Crystal, System, Method, Remark, Equilibrium charge state for EF = E_VBM of 4H-SiC [e], Defect charge state with the Fermi level at the conduction band edge of 4H-SiC [e]
Si vacancy with added 3 H near the interface of SiO2 on the polar faces of 4H-SiC, "d = 3.2 Å into 4H-SiC, interface 1: SiO₂/Si-face 4H-SiC(0001)", TASK, one site in one model; shallow levels aren't counted, 0.00, -1